formula & case & functional & remark & result \\
\hline
α-cristobalite SiO2(101) surface with 4.9 single silanols/nm² & etch step (*O)3Si(SH) + HF(g) + H2O(g) → (*O)2SiF(SH) + *OH + H2O(g) (HF breaking the Si-O back bond, with H2O as the proton's relay), in-plane cell area of 1.63 nm² & r²SCAN+rVV10 & not checked against measurements; a better way to the gas may need less & E_des of the gaseous product 0.55 eV \\
hydrogen-terminated Si(001)-2×1 surface & reaction H* + H* → H2(g) (recombinative desorption; both atoms leave one Si atom) with both atoms from the first of two neighbouring top atoms that aren't dimerised (SiH-H and GeH-H), surface supercell of 2.36 nm² & r²SCAN+rVV10 & not checked against measurements; includes a rearrangement after desorption & ΔE_des of the gaseous product -0.22 eV \\